We ran PBE+D3(BJ) on a neutral Se monovacancy in SSeZr (P-6m2, #187) (24-atom host supercell, chemical potentials taken from the elemental phases) and found that its defect formation enthalpy ΔH$_{f}$ is 2.15 eV.

When a neutral native Si interstitial in Ge$_{2}$Si$_{5}$ (Imm2, #44) (28-site supercell, μ_Si at the Si-rich limit) is calculated with DFT (PBEsol), the defect formation enthalpy ΔH$_{f}$ is 3.17 eV.

When a neutral Zr-on-Ge antisite in Ge$_{2}$HfO$_{8}$Zr (P422, #89) (24-atom host supercell, chemical potentials taken from the elemental phases) is calculated with DFT (PBE) (remark: doubtful: it includes the strain energy of another functional's geometry), the defect formation enthalpy ΔH$_{f}$ is -4.60 eV.

We ran DFT (PBEsol) on a neutral Te-on-Sb antisite in a sheet of BiSbSeTe$_{2}$ (20-atom host supercell, chemical potentials taken from the elemental phases) and found that its defect formation enthalpy ΔH$_{f}$ is 1.00 eV.

We ran DFT (PBE) on a neutral N monovacancy (site 3 of 4) in ordered Ge$_{1.5}$Si$_{1.5}$N$_{4}$ (Imm2, #44) (28-atom host supercell, chemical potentials taken from the elemental phases) and found that its defect formation enthalpy ΔH$_{f}$ is 3.65 eV.

We ran optB88-vdW on a neutral Mo monovacancy in MoS$_{2}$Se$_{2}$V (P-6m2, #187) (24-atom host supercell, chemical potentials taken from the elemental phases) (remark: doubtful: it includes the strain energy of another functional's geometry) and found that its defect formation enthalpy ΔH$_{f}$ is 6.37 eV.

We ran PET-MAD-S 1.6 (machine-learned potential) on a neutral N monovacancy (site 1 of 3) in HfN$_{6}$Nb$_{2}$Zr$_{3}$ (P-6m2, #187) (48-atom host supercell, chemical potentials taken from the elemental phases) and found that its defect formation enthalpy ΔH$_{f}$ is 3.83 eV.

When a neutral Hg-on-Se antisite in Hg2SeS (P-4m2) (32-atom cell, from the pure elements) is calculated with DFT (PBE) (remark: doubtful: it includes the strain energy of another functional's geometry), the defect formation enthalpy ΔH$_{f}$ is 1.36 eV.

We ran DFT (PBEsol) on a neutral N monovacancy (site 1 of 6) in ordered In$_{0.5}$Ga$_{0.5}$N (P3m1, #156) (36-atom host supercell, chemical potentials taken from the elemental phases) and found that its defect formation enthalpy ΔH$_{f}$ is 1.29 eV.

We ran DFT (r2SCAN) on a neutral W monovacancy in NbSe$_{4}$W (P-6m2, #187) (24-atom host supercell, chemical potentials taken from the elemental phases) (remark: doubtful: it includes the strain energy of another functional's geometry) and found that its defect formation enthalpy ΔH$_{f}$ is 4.63 eV.

We ran DFT (r2SCAN) on a neutral Zr vacancy (site 2 of 2) in Zr3Ta2C5 (C2/m) (30-atom cell, from the pure elements) and found that its defect formation enthalpy ΔH$_{f}$ is 6.40 eV.

When a neutral In monovacancy (site 1 of 2) in In$_{2}$Mg$_{3}$O$_{8}$Si (P1, #1) (28-atom host supercell, chemical potentials taken from the elemental phases) is calculated with AM05 (remark: doubtful: it includes the strain energy of another functional's geometry), the defect formation enthalpy ΔH$_{f}$ is 9.12 eV.

We ran DFT (PBE) on a neutral Te monovacancy (site 3 of 5) in GST-225 (Cm, #8) (36-atom host supercell, chemical potentials taken from the elemental phases) (remark: doubtful) and found that its defect formation enthalpy ΔH$_{f}$ is 1.21 eV.

When a neutral Ga-on-Cr antisite in CrGaO$_{3}$ (R32, #155) (40-atom host supercell, chemical potentials taken from the elemental phases) is calculated with DFT (PBE) (remark: doubtful: it includes the strain energy of another functional's geometry), the defect formation enthalpy ΔH$_{f}$ is 0.58 eV.

When a neutral Hf vacancy (next to 3 Se and 3 Te) in Hf2SeTe3 (P3m1) (24-atom cell, from the pure elements) is calculated with DFT-LDA (remark: doubtful: it includes the strain energy of another functional's geometry), the defect formation enthalpy ΔH$_{f}$ is 3.76 eV.

We ran revPBE on a neutral S monovacancy (next to 5 Pb and 1 Sn) in Pb$_{3}$S$_{4}$Sn (P4/mmm, #123) (32-atom host supercell, chemical potentials taken from the elemental phases) (remark: doubtful: it includes the strain energy of another functional's geometry) and found that its defect formation enthalpy ΔH$_{f}$ is 1.80 eV.

When a neutral S monovacancy (site 4 of 4) in Be$_{2}$S$_{4}$SeZn$_{3}$ (R3m, #160) (40-atom host supercell, chemical potentials taken from the elemental phases) is calculated with PBEsol+D3(BJ) (remark: doubtful: it includes the strain energy of another functional's geometry), the defect formation enthalpy ΔH$_{f}$ is 4.24 eV.

We ran PET-MAD-S 1.6 (machine-learned potential) on a neutral N interstitial in delta-MoN (P63mc) (32-atom cell, N-rich) and found that its defect formation enthalpy ΔH$_{f}$ is 6.85 eV.

When a neutral native Pd interstitial in PdSnZr (F-43m, #216) (24-atom host supercell, chemical potentials taken from the elemental phases) is calculated with DFT (r2SCAN), the defect formation enthalpy ΔH$_{f}$ is 0.25 eV.

We ran PET-MAD-S 1.6 (machine-learned potential) on a neutral Au monovacancy in cubic Laves phase Au$_{2}$Bi (24-site supercell, μ_Bi at the Bi-rich limit) and found that its defect formation enthalpy ΔH$_{f}$ is 0.51 eV.

We ran PET-OMAD-S (machine-learned potential) on a neutral Si monovacancy (next to 4 Ge) in CGe$_{5}$Si$_{2}$ (P3m1, #156) (-0.5% biaxial strain in the (0001) plane of the ordered structure, 32-atom supercell, referenced to the pure elements) and found that its defect formation enthalpy ΔH$_{f}$ is 1.64 eV.

We ran PET-OMat-S (machine-learned potential) on a neutral Se monovacancy (6-fold site) in copper chromium diselenide (R3m, #160) (28-atom host supercell, chemical potentials taken from the elemental phases) and found that its defect formation enthalpy ΔH$_{f}$ is 2.34 eV.

We ran r²SCAN+D3(BJ) on a neutral Te-on-Se antisite (site 2 of 3) in ordered Sb$_{2}$Se$_{1.5}$Te$_{1.5}$ (P1, #1) (30-atom host supercell, chemical potentials taken from the elemental phases) and found that its defect formation enthalpy ΔH$_{f}$ is 0.17 eV.

When a neutral S-on-Sb antisite in MnS$_{3}$Sb (R-3, #148) (30-atom host supercell, chemical potentials taken from the elemental phases) is calculated with r²SCAN+rVV10 (remark: doubtful: it includes the strain energy of another functional's geometry), the defect formation enthalpy ΔH$_{f}$ is 1.64 eV.

When a neutral As-on-Al antisite (next to 2 As and 2 Sb) in Al$_{4}$As$_{3}$GaSb$_{2}$ (Cm, #8) (30-atom host supercell, chemical potentials taken from the elemental phases) is calculated with DFT (r2SCAN), the defect formation enthalpy ΔH$_{f}$ is 2.10 eV.

When a neutral H interstitial in Mg2SSe (R3m) (32-atom cell, from the pure elements) is calculated with SevenNet-0 (machine-learned potential), the defect formation enthalpy ΔH$_{f}$ is 1.54 eV.

When a neutral O monovacancy (4-fold site) in ordered In$_{0.5}$Al$_{1.5}$O$_{3}$ (R3, #146) (40-atom host supercell, chemical potentials taken from the elemental phases) is calculated with SevenNet-0 (machine-learned potential), the defect formation enthalpy ΔH$_{f}$ is 4.87 eV.

We ran DFT (PBEsol) on a neutral W interstitial in LiAlW2O8 (P2) (24-atom cell, from the pure elements) (remark: doubtful: it includes the strain energy of another functional's geometry) and found that its defect formation enthalpy ΔH$_{f}$ is 2.39 eV.

When a neutral Sb vacancy in AuSb2 (Pa-3) (24-atom cell, Au-rich) is calculated with DFT (PBE) (remark: doubtful), the defect formation enthalpy ΔH$_{f}$ is 1.08 eV.

When a neutral Fe monovacancy in Al$_{3}$FeLu$_{2}$ (R-3m, #166) (24-atom host supercell, chemical potentials taken from the elemental phases) is calculated with DFT (PBE), the defect formation enthalpy ΔH$_{f}$ is 1.34 eV.

We ran DFT (PBEsol) on a neutral Te monovacancy in a sheet of gallium(II) telluride (36-site supercell, μ_Ga at the Ga-rich limit) and found that its defect formation enthalpy ΔH$_{f}$ is 1.82 eV.

When the neutral Cu interstitial in Al$_{2}$InSb$_{3}$ (P3m1, #156) (24-atom host supercell, chemical potentials taken from the elemental phases) is calculated with MACE-MPA-0+D3(BJ) (machine-learned potential), the defect formation enthalpy ΔH$_{f}$ is 1.15 eV.